formula & system & method & remark & ¹⁷O NMR quadrupolar coupling parameter C_Q [MHz] \\
\hline
amorphous InGaZnO4 & O atom (bonded to 1 In, 1 Ga and 2 Zn; to 1 In, 1 Ga and 1 Zn without the defect; 3.06 Å from the defect) at interstitial H (charge -1; as a hydroxyl; nearest metals Zn at 2.4 Å, Ga at 2.5 Å, Ga at 2.7 Å, Zn at 2.9 Å and Zn at 2.9 Å) & HSE06 on r²SCAN geometries & such values missed their lab check; a learned potential made the glass; it may ionize in a larger cell; metals trap two of the electrons, and in HSE06 such forms are almost never as stable as charge +1 & -3.53 \\